First-principles data

orthorhombic Sb2Se3 [Pnma], interstitial Cr
functional: r²SCAN+rVV10
shortest Cr–Se bond length, q = +3: 2.49 Å
shortest Cr–Se bond length, q = +2: 2.51 Å
shortest Cr–Se bond length, q = -1: 2.41 Å
shortest Cr–Se bond length, q = -3: 2.41 Å